CCSD(T)//ωB97X-D3(BJ) gives the gas-phase dissociative ionization e⁻ + RhMe3 → RhMe2⁺ + CH3 + 2 e⁻ (remark: not checked against measurements; a ground state's spin is unsure) a 0 K thermochemical threshold energy of 10.54 eV.
ωB97M-V//ωB97X-D3(BJ) predicts that the gas-phase ion-pair formation e⁻ + CoBr(CO)3 → CoBr(CO)2⁻ + CO⁺ + e⁻ (remark: not checked against measurements; a ground state's spin is unsure; spin-contaminated) has a 0 K thermochemical threshold energy of 13.47 eV.
PBE0-D3(BJ)//ωB97X-D3(BJ) predicts that the gas-phase dissociative electron attachment e⁻ + InF(NH2)2 → In(NH2)2 + F⁻ (remark: not checked against measurements) has a 0 K thermochemical threshold energy of 1.51 eV.
PBE0-D3(BJ)//ωB97X-D3(BJ) predicts that the gas-phase dissociative electron attachment e⁻ + AlMe2(OCH2CF3) → AlMe(OCH2CF3)⁻ + CH3 (remark: not checked against measurements) has a 0 K thermochemical threshold energy of 2.05 eV.
PBE0-D3(BJ)//ωB97X-D3(BJ) predicts that the gas-phase dissociative ionization e⁻ + PhNHMe → C6H6N (SMILES [NH]c1ccccc1) + CH3⁺ + 2 e⁻ (parent molecule: N-methylaniline) has a 0 K thermochemical threshold energy of 13.04 eV.
PBE0-D3(BJ)//ωB97X-D3(BJ) gives the gas-phase dissociative electron attachment e⁻ + Pd(hfac) → Pd + hfac⁻ (hfac: hexafluoroacetylacetonato) (remark: not checked against measurements) a 0 K thermochemical threshold energy of -0.96 eV.
ωB97M-V//ωB97X-D3(BJ) gives the reaction AlOCl<sub>2</sub>(g) + e⁻ → AlOCl⁺(g) + Cl⁻(g) + e⁻ (remark: not checked against measurements) a 0 K thermochemical threshold energy of 9.58 eV.
CCSD(T)//ωB97X-D3(BJ) predicts that e + AlCl3(PH3) → PH3 + AlCl3+ + 2e (dissociative ionization, gas phase) (remark: not checked against measurements) has a 0 K thermochemical threshold energy of 12.30 eV.
r²SCAN-D4//ωB97X-D3(BJ) gives the gas-phase ion-pair formation e⁻ + SnH3(iPr) → SnH2(iPr)⁺ + H⁻ + e⁻ (remark: not checked against measurements) a 0 K thermochemical threshold energy of 9.42 eV.
B2GP-PLYP-D3(BJ)//ωB97X-D3(BJ) predicts that the gas-phase dissociative ionization e⁻ + BF2(NH3) → BF(NH3) + F⁺ + 2 e⁻ (remark: not checked against measurements; a ligand is only loosely held, with no true bond) has a 0 K thermochemical threshold energy of 22.97 eV.
r²SCAN-D4//ωB97X-D3(BJ) gives the gas-phase dissociative electron attachment e⁻ + InCl2(OMe) → InCl(OMe) + Cl⁻ (remark: not checked against measurements) a 0 K thermochemical threshold energy of 0.03 eV.
r²SCAN-D4//ωB97X-D3(BJ) gives the gas-phase dissociative ionization e⁻ + GeMe3(dmae) → GeMe2(dmae)⁺ + CH3 + 2 e⁻ (dmae: 2-dimethylaminoethoxo) (remark: not checked against measurements) a 0 K thermochemical threshold energy of 7.59 eV.